DFT results

Calculations on MnTi2SeS5 (space group Cm) with HSE06 (remark: doubtful: it includes the strain energy of another functional's geometry) yield a mixing enthalpy with respect to C2/m Ti2MnSe6 and C2/m Ti2MnS6 of -8.926 meV/atom.